{"formula": "interstitial H in amorphous Ga-Zn oxide (Ga:Zn = 2:1)", "case": "charge -1, with H bonded to Ga at 1.69 Å, Ga at 1.76 Å, and 2.45 Å from the nearest O", "xc": "r2SCAN", "remark": "a learned potential made the glass; this method's wavenumbers just missed their lab check", "highest hydrogen mode frequency, harmonic [cm^-1]": 1508, "Bader atomic charge of H [e]": -0.46}
{"formula": "reaction 31 Mo(s) + Mo(PhEt)2(g) → 16 Mo2C(s) + 10 H2(g)", "case": "PhEt: ethylbenzene", "xc": "r²SCAN+rVV10//rev-vdW-DF2", "remark": "this method missed its lab check, putting depositions too far uphill", "ΔE_elec of reaction [eV]": -7.02, "Gibbs free energy of reaction at 200 °C and 1 bar partial pressure of each gas [eV]": -14.62, "Gibbs free energy of reaction at 300 °C and 1 bar partial pressure of each gas [eV]": -15.66, "Gibbs free energy of reaction at 400 °C and 1 bar partial pressure of each gas [eV]": -16.75}
{"formula": "bare TiN(100)", "case": "C atom (in C2F3O2; bonded to 2 O and C) of reacted CF3COOH (split into C2F3O2 (on Ti) and H (on N)), coverage 0.86 per nm²", "xc": "RPBE ΔSCF on r²SCAN+rVV10 geometries", "remark": "its lab check passed, but had no case like this; other products may be lower", "C 1s binding energy (referenced to the Fermi level, calibrated to one measured line) [eV]": 287.45}
{"formula": "BuSH adsorbed on α-cristobalite SiO2(101) with 2.4 OSiMe3 and 2.4 OH per nm²", "case": "coverage 0.61 × 10¹⁴ cm⁻², molecular state", "xc": "RPBE-D3//r²SCAN+rVV10", "remark": "not checked against measurements; distant slab atoms move, so it may depend on the cell's size; one of several forms of this termination", "adsorption energy (negative if bound) [eV]": -0.55}
{"formula": "6.25 cat% Al-doped polar orthorhombic HfO₂ (Pca21) with charge-compensating vacancies on 1.56% of the oxygen sites and dopants sequentially filling neighboring cation layers perpendicular to the c axis", "case": "variable-cell relaxation to zero stress, Hf₃₀Al₂O₆₃ supercell", "xc": "PBEsol", "remark": "not checked against measurements", "B_VRH [GPa]": 203, "polycrystalline shear modulus in the Hill approximation [GPa]": 102}
{"formula": "Si₀.₅Ge₀.₅(100)-(2×1) with the dangling bond of each dimer atom saturated by one H", "case": "PCl3 adsorbed, supercell area 1.22 nm², p_gas = 10 Pa", "xc": "transition-state theory on HSE06-D3(BJ)//r²SCAN+rVV10", "remark": "not checked against measurements; one random arrangement of the alloy", "lg θeq for molecular adsorption at 250 °C, with no reactions considered": -7.9}
{"formula": "polar orthorhombic (Pca21) Hf₀.₅Zr₀.₅O₂ with Ce on 6.25% of the cation sites", "case": "0% biaxial strain relative to the polar phase's (111) plane, lowest-energy orientation for this phase, one Hf₁₅Zr₁₅Ce₂O₆₄ SQS cell", "xc": "r²SCAN+rVV10", "effective CN of O": 3.4, "average bond distance of O to its bonded neighbors [angstrom]": 2.146}
{"formula": "cubic GaAs", "case": "substitutional P impurity at the Ga site, charge +2, atom: P with 4 As at 2.38 Å, part of the defect", "xc": "r2SCAN", "P Bader charge q (ground state) [e]": -0.13}